{"compound": "Sr3SiO5", "space_group": "I4/mcm", "system": "(112) surface", "method": "r2SCAN", "adsorption energy of whole H2O in r2SCAN [eV]": -1.03}
{"compound": "Ca-Pt-Al compound Ca3Pt4Al7", "space_group": "Immm", "system": "(010) surface", "method": "r2SCAN", "adsorption energy of whole N2 in r2SCAN [eV]": -1.49}
{"compound": "Fe-Al compound FeAl", "space_group": "P4/mmm", "system": "(110) surface, sites: 1", "method": "RPA, on RPBE's structures", "adsorption energy of O in the RPA [eV]": -1.00}
{"compound": "CdInAsS", "space_group": "R3m", "system": "neutral In vacancy", "method": "r²SCAN+rVV10", "change of the net moment by a vacancy [μB]": 0.00}
{"compound": "GdScO3 (gadolinium scandium oxide)", "space_group": "Pnma", "method": "r2SCAN", "magnetic moment [μB/atom]": 0.0}
{"compound": "TlEr3Te2 (thallium erbium telluride)", "space_group": "Immm", "method": "r²SCAN+rVV10", "volume [Å³/atom]": 28}
{"compound": "ZnGeAsP", "space_group": "Cc", "system": "face: (0 1 0)", "method": "a search for surface states (r²SCAN+rVV10)", "remark": "may differ on a face or cut of like energy", "computed part of the gap that surface states fill [eV]": 0.56, "computed reach of filled surface states into the gap [eV]": 0.00, "computed reach of empty surface states into the gap [eV]": 0.56}
{"compound": "Co-Ni-Ga compound CoNiGa2", "space_group": "Fm-3m", "method": "r2SCAN", "volume [Å³/atom]": 12}
{"compound": "K3U4O12", "space_group": "Im-3m", "method": "r2SCAN", "remark": "the magnetic order is undecided", "magnetic moment [μB/atom]": 0.0}
{"compound": "tetragonal spinel MnO4V2", "space_group": "I41/amd", "system": "neutral oxygen monovacancy (v_O), O-rich", "method": "r2SCAN", "formation energy [eV]": 5.5}
{"compound": "Zr4Co7Ge6 (zirconium cobalt germanide)", "space_group": "Im-3m", "method": "r2SCAN", "bulk modulus [GPa]": 164}
{"compound": "GaVO4 (gallium vanadium oxide)", "space_group": "I-4", "method": "HSE06", "computed least direct gap [eV]": 5.27}
{"compound": "GeNbTe6", "space_group": "C2/m", "method": "HSE06 with spin-orbit coupling", "narrowing of HSE06's band gap by spin-orbit coupling [eV]": 0.00}
{"compound": "Ti3Pb", "space_group": "P63/mmc", "method": "r2SCAN", "largest atomic moment [μB]": 1.07, "magnetisation [T]": 0.00, "size of the spin polarisation at Fermi level [%]": 0.00, "lead of parallel spins over the best other order [meV per magnetic atom]": -40}
{"compound": "Hf-Au-Zn compound HfAu2Zn", "space_group": "Fm-3m", "system": "(331) surface", "method": "r2SCAN", "work function [eV]": 4.5}
{"compound": "In2SnS (indium tin sulfide)", "space_group": "I-42d", "method": "r²SCAN+rVV10", "density [g/cm³]": 5.17, "energy above competing phases [meV/atom]": 80, "cohesive energy [eV/atom]": 3.24}
{"compound": "Mn-Pb compound Mn11Pb8", "space_group": "Pnma", "system": "(100) surface", "method": "r2SCAN", "adsorption energy of H by r2SCAN [eV]": -0.60, "adsorption energy of Cl by r2SCAN [eV]": -2.24, "adsorption energy of H less that of Cl by r2SCAN [eV]": 1.65}
{"compound": "Sr16HfGe15O48", "space_group": "Fm-3m", "method": "r²SCANh", "magnetic moment [μB/atom]": 0.0}
{"compound": "Ca2Al7", "space_group": "R-3m", "method": "LDA", "bulk modulus [GPa]": 66}
{"compound": "(011) CrB-type AlHf surface", "method": "PBEsol", "surface energy [J/m2]": 2.0}
{"compound": "Ho2PoS2", "space_group": "Immm", "method": "r²SCAN+rVV10", "density [g/cm³]": 6.66, "energy above competing phases [meV/atom]": 20}
{"compound": "DyAg16Ga8Al7Te32", "space_group": "I-4", "method": "r²SCAN+rVV10", "remark": "4f moments left out", "magnetic moment [μB/atom]": 0.0}
{"compound": "NiVTe2 (nickel vanadium telluride)", "space_group": "P-3m1", "system": "no spin", "method": "r2SCAN", "density [g/cm³]": 7.90, "cohesive energy [eV/atom]": 3.57, "states at Fermi level [per eV per atom]": 1.437}
{"compound": "Ti3Pt7", "space_group": "C2/m", "system": "interstitial H", "method": "r2SCAN", "binding energy of one added H atom [eV]": -0.58, "volume that one added H atom takes up [Å³]": 2.5, "change of the cell's net moment with one H atom added [μB]": 0.00}
{"compound": "AsGd12Nb3O28", "space_group": "C2/m", "method": "HSE06", "computed band gap with spin-orbit coupling [eV]": 4.45}
{"compound": "Mg2O6SbSc", "space_group": "R3", "method": "HSE06", "volume [Å³/atom]": 11}
{"compound": "K3Mn2O8", "space_group": "R-3m", "method": "r²SCAN (on a learned potential's structures, which DFT didn't relax again where its forces were small, with any size correction from that potential's own relaxations)", "migration barrier for interstitial Cu along the easiest path [eV]": 0.336}
{"compound": "Ge3Ni2O8", "space_group": "C2/m", "method": "r²SCAN+U", "formation energy [eV/atom]": -1.7}
{"compound": "Ca2TaMoO6 (calcium tantalum molybdenum oxide)", "space_group": "P21/c", "system": "(110) surface", "method": "r2SCAN", "surface energy [J/m2]": 1.5}
{"compound": "TaNb6Al", "space_group": "Pm-3", "method": "r2SCAN", "volume [Å³/atom]": 18}
{"compound": "Zn5Se4S", "space_group": "I-4m2", "system": "(101) surface", "method": "r2SCAN", "surface energy [J/m2]": 0.5}
{"compound": "SrCa2As2 (strontium calcium arsenide)", "space_group": "P-3m1", "method": "r2SCAN", "density [g/cm³]": 3.45, "energy above competing phases [meV/atom]": -34, "cohesive energy [eV/atom]": 3.74}